LAK on r²SCAN geometries gives an In atom (bonded to 5 O; 3.86 Å from the defect) at interstitial H (charge +1; as a hydroxyl; nearest metals In at 2.6 Å, In at 2.7 Å, Ga at 2.9 Å, In at 3.0 Å and Ga at 3.1 Å) in a-In–Ga–Zn–O with cation ratio In:Ga:Zn = 3:1:2 (remark: such values missed their lab check, which had only other elements; a learned potential made the glass) a nuclear quadrupole interaction constant C_Q(¹¹⁵In) of -138 MHz.
r2SCAN gives an In atom (bonded to 5 O; 3.20 Å from the defect) at an O vacancy holding one H (charge -1; as H on metal; the missing O was bonded to 1 In, 1 Ga and 1 Zn; nearest metals In at 1.6 Å, Ga at 1.7 Å, Zn at 2.5 Å, Zn at 2.7 Å and Ga at 3.7 Å) in InGaZnO4 (amorphous) (remark: such values missed their lab check, which had only other elements; a learned potential made the glass; metals trap two of the electrons, and in HSE06 such forms are almost never as stable as charge +1) a nuclear quadrupole interaction constant C_Q(¹¹⁵In) of -224 MHz and an asymmetry ηQ of the quadrupole coupling tensor of 0.40.
HSE06 on r²SCAN geometries predicts that an In atom (bonded to 6 O at 2.13 to 2.39 Å) in In-Zn-O in the amorphous phase (In:Zn at. ratio 5:1) (defect-free, melt-quenched sample 2) (remark: such values missed their lab check, which had only other elements; a learned potential made the glass) has a nuclear quadrupole interaction constant C_Q(¹¹⁵In) of 238 MHz.
r2SCAN predicts that an In atom (bonded to 5 O; 3.16 Å from the defect) at interstitial H (charge -1; as H on metal; nearest metals Zn at 1.8 Å, In at 1.9 Å, Zn at 3.0 Å, Zn at 3.1 Å and In at 3.2 Å) in a-In–Ga–Zn–O with cation ratio In:Ga:Zn = 4:2:3 (remark: such values missed their lab check, which had only other elements; a learned potential made the glass; usually not the lowest form at this charge) has a nuclear quadrupole interaction constant C_Q(¹¹⁵In) of -225 MHz and an asymmetry ηQ of the quadrupole coupling tensor of 0.80.